Calculated properties

## Ca3AsClBr2 (P4/mmm), Sb_{As}, sublattice concentration 1/4
SCAN+rVV10 results
calculated widest gap near the Fermi level: 1.973 eV
calculated gap between filled and empty levels: 1.973 eV

## Hf2Zr2TiSe10 (P3m1)
r²SCAN+rVV10 results
calculated widest gap near the Fermi level: 0.292 eV
calculated gap between filled and empty levels: 0.292 eV

## In2Al5P3As4 (R3m), Sn_{P} (next to 4 Al), sublattice concentration 1/9
r2SCAN meta-GGA results
calculated widest gap near the Fermi level: 1.218 eV
calculated gap between filled and empty levels: 0.000 eV

## chalcopyrite ZnSiP2 (I-42d)
vdW-DF-cx results
calculated widest gap near the Fermi level: 1.263 eV
calculated gap between filled and empty levels: 1.263 eV
experimental value: band gap 2.07 eV (chalcopyrite, pseudodirect)